Computed values

- Bi on BeTe(110): r2SCAN interfacial energy per unit area (γ_int) 0.641 J m-2
- hafnium digermanide on top of cadmium selenide (10-10): r2SCAN interfacial energy per unit area (γ_int) -0.169 J m-2